At the DD-r2SCAN level, a Mg_Al center in theta-aluminum oxide (6-coordinate Al site, mean Al–O bond length 1.93 Å, spin-only moments 1 μB (charge 0) and 0 μB (charge -1)) (remark: from an extrapolated curve; such barriers missed their lab check, and real ones can be far lower) shows a classical capture barrier from the configuration-coordinate curves (hole capture at charge -1) of 0.02 eV and a Marcus capture barrier (hole capture at charge -1) of 0.01 eV.

At the DD-PBE0 on HSE06 geometries level, Mn on Ga's site next to a vacancy of Ga in wurtzite GaN (P63mc) (charge +2, spin 5/2, about Cs symmetry, nucleus: N with 3 Ga at 1.93 Å, 3.89 Å from the atom with the most spin, mean of 2 alike) (remark: a state with opposed spins is lower; the ground state is unsure) shows an isotropic ¹⁴N hyperfine coupling a of 6.34 MHz, an axial ¹⁴N hyperfine coupling b (A∥ = a + 2b) of 7.76 MHz, a quadrupole coupling eQVzz/h of ¹⁴N of 4.43 MHz and a net spin on the atom (in its Voronoi cell) of 0.867 electrons.